r2SCAN run on Pd-Ni compound PdNi3 [R-3m, No. 166], (11-20) slab, slab thickness = 3.9 Å finished: density of states within about 0.2 eV of the Fermi level = 1.094 states/eV per atom, spin polarisation near the Fermi level = -66.67 %, largest spin moment on one atom = 0.942 μB
PBEsol run on Sc3CuAl2, (101) film, about 12 Å thick ({310} on the underlying cubic axes), with Ga for the outermost Al finished: density of states within about 0.2 eV of the Fermi level = 0.688 states/eV per atom
r2SCAN run on CaCu2In [Pmma], neutral O interstitial, 32-atom cell finished: largest shift of a host atom = 0.254 Å
HSE06 run on Al3GaAs3Sb [Cm, No. 8] finished: theoretical band gap = 1.2 eV
r2SCAN run on Ta-Mo compound Ta2Mo5 [R-3m, No. 166], neutral vacancy on the Mo sublattice (next to 10 Mo and 4 Ta), 28-atom host supercell, Ta-rich regime finished: defect formation energy = 3.6 eV
r2SCAN+rVV10 run on FeNi6 [R-3], (10-11) surface, 4.1 Å film finished: surface energy = 2.9 J/m2
r2SCAN run on Pd-Ag compound Pd2Ag5 [C2/c, No. 15], (001) slab, slab thickness = 7.3 Å finished: surface energy = 1.3 J/m2
PBEsol run on Hf-Pt-Pd compound Hf4PtPd [P4/mmm, No. 123] finished: energy of formation = -0.6 eV/atom